DFT results

LiHg3 [P63/mmc] by r²SCAN => ρ_calc 11.76 g cm⁻³, energy above the lowest-energy combination of other phases 7 meV per atom, cohesion energy 0.95 eV/atom, DOS at the Fermi level 0.27 per eV per atom
ScMg5Ga2 [Immm] by r²SCAN+rVV10 => ρ_calc 3.02 g cm⁻³, cohesion energy 2.56 eV/atom, DOS at the Fermi level 0.464 per eV per atom